Computed values

| Compound | Symmetry | System | Method | Remark | E_ads(H) − E_ads(OH) (RPBE) [eV] |
|---|---|---|---|---|---|
| Zr2Ge3 | Pmmn, no. 59 | slab: large | RPBE | +0.61 eV on another face | 0.84 |